First-principles data

Calculations on the initial uptake of HfCl4 after the inhibitor (dimethylamino)trimethylsilane (100 Pa; a full layer wherever it stays) on clean Cu(111) compared with amorphous SiO₂ with an OH density of 4.1 nm⁻² (precursor gas at 10 Pa) with transition-state theory on optB88-vdW//r2SCAN+rVV10 (no better than guessing on published processes) (remark: r2SCAN+rVV10 missed its lab check on sticking probabilities; first steps on ideal surfaces, not a film's selectivity; one patch of a glass that a learned potential made; the limits are for a further step that takes 1 s or no time; the slab has a lower form; this approach missed its lab check on selectivity; uptake on SiO2 may be too high) yield a lower limit of log10 of the uptake-rate ratio Cu(111)/SiO₂ at 150 °C of 4.6, a lower limit of log10 of the uptake-rate ratio Cu(111)/SiO₂ at 250 °C of 1.6, an upper bound for the uptake rate on Cu(111) relative to that on SiO₂, as log10, at 150 °C of 12.7 and an upper bound for the uptake rate on Cu(111) relative to that on SiO₂, as log10, at 250 °C of 11.2.